Calculations on an unsupported (010) nanosheet comprising 6 cationic layers of orthorhombic Pca21-ZrO₂ (polar axis c, with 2 HF taken up on each face per 27 Å² cell) with r2SCAN on r2SCAN+rVV10 geometries (remark: not checked against measurements; the bare film is only metastable) yield a binding energy per adsorbed HF relative to the pristine film (negative for favorable binding) of -2.340 eV. With PBEsol on r2SCAN+rVV10 geometries, we obtain for a free-standing (100) film of 6 cation layers cut from polar orthorhombic (Pca21) HfO2 (polar axis c, with 2 HF taken up on each face per 25 Å² cell) (remark: not checked against measurements; the bare film is only metastable) a binding energy per adsorbed HF relative to the pristine film (negative for favorable binding) of -1.943 eV.